Computed values

r2SCAN+rVV10 run on antipolar Pbca ZrO2 (100) slab in vacuum (8 cation layers), bare slab, Miller indices for a 10.1 × 5.3 × 5.1 Å cell (remark: not checked against measurements) finished: surface stress along the cell's 5.08 Å edge (positive if tensile) = -2.30 N/m, surface stress perpendicular to the cell's 5.08 Å edge (positive if tensile) = 0.74 N/m, magnitude of the shear surface stress along the cell's 5.08 Å edge = 0.01 N/m